At the VASP (PBE+U) level, Hg-doped Al4Ga28In4N36 shows a barrier to non-radiative hole capture of 0.321 eV and a coefficient of radiative electron capture of 0.245 10⁻¹³ cm³/s.
According to VASP (PBE+U), Hg in Ga33In3N36 has a barrier to non-radiative hole capture of 0.316 eV and a coefficient of radiative electron capture of 0.291 10⁻¹³ cm³/s.
According to VASP (PBE+U), Hg–O in GaN has a barrier to non-radiative hole capture of 0.0257 eV, a PL energy of 2.59 eV and a coefficient of radiative electron capture of 3.50 10⁻¹³ cm³/s.